{"compound": "V + Cu system (two neutral atoms in free space)", "system": "lowest-energy state found, zero impact parameter, as a function of c.m. collision energy", "method": "scalar-relativistic MP2", "remark": "not checked against measurements", "distance of closest approach (at 1 eV) [Å]": 1.763, "distance of closest approach (at 3 eV) [Å]": 1.632, "distance of closest approach (at 10 eV) [Å]": 1.401, "distance of closest approach (at 100 eV) [Å]": 0.933, "distance of closest approach (at 300 eV) [Å]": 0.715, "distance of closest approach (at 1000 eV) [Å]": 0.518}
{"compound": "dissociation step C2_ads → 2 C_ads on Ir(111)", "method": "optB88-vdW//rev-vdW-DF2", "remark": "not checked against measurements", "reaction energy (each species adsorbed separately) [eV]": -0.92}
{"compound": "Ti-Rh compound Ti₂Rh", "space_group": "I4/mmm, tetragonal", "system": "(110) single crystal, transport along [11̄0], fully diffuse surface scattering (p = 0)", "method": "r2SCAN + a Boltzmann size-effect model", "remark": "not checked against measurements; its bulk resistivity comes from a calculation that missed its lab check", "thin-film resistivity at 295 K (5 nm thick) [μΩ cm]": 13.8, "thin-film resistivity at 295 K (10 nm thick) [μΩ cm]": 11.3, "thin-film resistivity at 295 K (20 nm thick) [μΩ cm]": 9.85}
{"compound": "reaction Al(EtCp)(CH3)* → Al(EtCp)* + CH3* on Al/Ni-terminated NiAl(110)", "method": "harmonic transition-state theory on RPBE//rev-vdW-DF2", "log10 of the forward rate constant in s⁻¹ (200 °C)": 9.1, "log10 of the forward rate constant in s⁻¹ (300 °C)": 9.6, "log10 of the forward rate constant in s⁻¹ (400 °C)": 10.0, "log10 of the backward rate constant in s⁻¹ (300 °C, per site at unit coverages)": 8.8}